Computed values

We ran ωB97M-V//ωB97X-D3(BJ) on the gas-phase dissociative ionization e⁻ + SiF3(OEt) → SiF3⁺ + OEt + 2 e⁻ (remark: not checked against measurements; a structure keeps a stray imaginary mode) and found that its thermochemical threshold energy at 0 K is 14.39 eV.
We ran DFT-r2SCAN on hexagonal wurtzite GaN having Zn on 6.25% of its cation sites and compensating vacancies on 2.08% of its N sites (zero stress, single Ga₄₅Zn₃N₄₇ SQS, monodomain state) (remark: not checked against measurements) and found that its elastic constant C11 is 332 GPa, its elastic constant C12 is 126 GPa, its elastic constant C13 is 91 GPa, its elastic constant C33 is 369 GPa and its elastic constant C44 is 88 GPa.
When TiCl₄ on pristine rutile-type GeO₂(110) (coverage 0.93 per nm², reacted: split into TiCl3 (on Ge and O) and Cl (on Ge), 1 Ti-Cl bond opened) is calculated with r²SCAN+rVV10 (remark: not checked against measurements; depends on the slab's thickness; other products may be lower), the reactive adsorption energy from the gas (negative if exothermic) is -2.06 eV.
When the surface reaction Al(CH₃)F_ads → AlF_ads + CH₃_ads over Rh(111) is calculated with harmonic transition-state theory on RPBE//rev-vdW-DF2, the log10 of the forward rate constant in s⁻¹ (200 °C) is 11.8, the log10 of the forward rate constant in s⁻¹ (300 °C) is 11.9, the log10 of the forward rate constant in s⁻¹ (400 °C) is 12.0 and the log10 of the backward rate constant in s⁻¹ (300 °C, per site at unit coverages) is 11.6.